{"compound": "Fe1 La1 N2", "space_group": "P3121, No. 152", "system": "(10-10) facet, N termination above LaFe, from the bulk band edges", "method": "HSE06", "electron affinity [eV]": 1.97}
{"compound": "Cs2Li3GaO4", "space_group": "Ibam", "system": "(001) surface, ending in half a plane of Cs over 2 O, from the bulk band edges", "method": "r²SCAN", "electron affinity [eV]": -2.30}
{"compound": "strontium metasilicate (SrSiO3)", "space_group": "Pm-3m, No. 221", "system": "(210) facet, a half-occupied layer of SrO termination above SiO2, from the bulk band edges", "method": "r²SCAN", "electron affinity [eV]": 1.27}
{"compound": "Ba1 Li1 Sb1", "space_group": "P63/mmc, No. 194", "system": "(0001) facet, a half-occupied layer of Ba termination above LiSb, from the bulk band edges", "method": "HSE06", "remark": "The ionisation energy lies outside the usual range, so it may be wrong", "electron affinity [eV]": 0.47}
{"compound": "MnAl2(PO4)2(OH)2·8H2O", "space_group": "P-1, No. 2", "system": "(10-3) facet, 2 O termination above O2H6, from the bulk band edges", "method": "r2SCAN+U", "electron affinity [eV]": 1.99}
{"compound": "aluminum arsenate (AlAsO4)", "space_group": "I-4, No. 82", "system": "(100) facet, O termination above O and AlAs, from the bulk band edges", "method": "r²SCAN", "electron affinity [eV]": 5.12}
{"compound": "Be3 F9 K1 Zn1", "space_group": "P-6c2, No. 188", "system": "(11-20) facet, a half-occupied layer of Be2F4 termination above F, from the bulk band edges", "method": "HSE06", "electron affinity [eV]": 2.07}
{"compound": "BiScO3", "space_group": "C2/m", "system": "(001) surface, ending in O over Bi, from the bulk band edges", "method": "HSE06", "electron affinity [eV]": 2.49}
{"compound": "C9H4FeN2O4", "space_group": "P21/c, No. 14", "system": "(001) facet, H (out of CH2) termination above N (out of CN), C (out of CH), H (out of CH), C (out of CN), N, CH (out of CH2) and C, from the bulk band edges", "method": "HSE06", "electron affinity [eV]": 3.23}
{"compound": "O6 Sn2 Ti1", "space_group": "P42/mnm, No. 136", "system": "(100) facet, 3 O termination above TiSn2, from the bulk band edges", "method": "HSE06", "electron affinity [eV]": 5.38}
{"compound": "La2MoO6", "space_group": "I41/acd", "system": "(112) surface, ending in O over 2 La, from the bulk band edges", "method": "HSE06", "electron affinity [eV]": 2.14}
{"compound": "CuAu-ordered Ga0.5Al0.5N", "system": "(112) facet, GaAlN2 termination above GaAlN2, from the bulk band edges", "method": "HSE06", "electron affinity [eV]": 2.50}